Computed values

an N dangling bond (backed by three Ga) with S in place of the N near the interface of Al2O3 on GaN(0001), 1.3 Å into the GaN from interface 2, the N face, (000-1), of GaN against Al2O3 by HISS (remark: one site in one model; not checked against measurements) → passivation reaction energy (negative if exothermic) exchanging atoms with orthorhombic S8 and N2 molecules (Fermi level at mid-gap of GaN) -1.85 eV
an N dangling bond (backed by two Si) with S in place of the N near the interface of nitrided SiO2 on Si(001), 2.0 Å into the amorphous SiO2 from interface 2 by HISS (remark: one site in one model; not checked against measurements) → passivation reaction energy (negative if exothermic) exchanging atoms with orthorhombic S8 and N2 molecules (Fermi level at mid-gap of Si) -0.87 eV